Computed values

* orthorhombic BaCaZnP2 (Cmc2_1, #36): r²SCAN + SOC (remark: The undoped crystal's own electrons and holes change the coefficient by 10 μV/K or more up to 10¹⁸ per cm³ at 900 K, and the second set's often at heavier doping and lower temperature too. Those values hang on the gap, and on giving electrons and holes the same relaxation time. r2SCAN usually makes a gap too narrow. HSE06 gives these bands a gap of 1.18 eV) intrinsic carrier concentration at 600 K 1.1e+16 cm⁻³, intrinsic carrier concentration at 900 K 3.6e+17 cm⁻³
* hexagonal SrAs2O6 (P6_3/mcm, #193), 600 K: r²SCAN median mean free path of heat-carrying phonons 16 nm, thermal-conductivity-weighted median phonon group velocity 3.4 km s⁻¹, median heat-carrier lifetime 5.7 ps
* monoclinic ZnIn2Te2Se2 (C2, #5): r²SCAN+rVV10 and r²SCAN Raman shift of the strongest line 118 cm^-1, integrated intensity of the strongest Raman line as a percentage of the total 40, scattering efficiency of the strongest Raman line 9200 ×10⁻⁹ per cm per sr, Raman efficiency summed over all modes 23000 ×10⁻⁹ per cm per sr, orientationally averaged clamped-ion permittivity 7.90
* cubic Nb3Rh (Pm-3n, #223), 600 K: r²SCAN frequency at 50% cumulative lattice thermal conductivity 113 cm^-1, frequency at 90% cumulative lattice thermal conductivity 195 cm^-1